Computed values

DFT (PBE) run on FeCo in P6̄m2, (112̄0) surface, 4.8 Å thick (remark: doubtful) finished: density of electronic states g(E) within roughly 0.2 eV on either side of the Fermi level = 2.691 states/eV per atom